Simulation summary

- Sc2Ge2O7 (Fd-3m), holes: HSE06+SOC Seebeck coefficient S at room temperature and doping concentration 1e+18 cm⁻³ 766 μV K⁻¹, Seebeck coefficient S at room temperature and doping concentration 1e+19 cm⁻³ 568 μV K⁻¹, Seebeck coefficient S at room temperature and doping concentration 1e+20 cm⁻³ 370 μV K⁻¹, Seebeck coefficient S at room temperature and doping concentration 1e+21 cm⁻³ 182 μV K⁻¹
- Ba2ZnP2 (Ibam, #72): r2SCAN+rVV10 rms displacement of P along the a axis at 298 K 0.107 angstrom, rms displacement of P along the b axis at 298 K 0.102 angstrom, rms vibrational amplitude of phosphorus in the c direction at 298 K 0.098 angstrom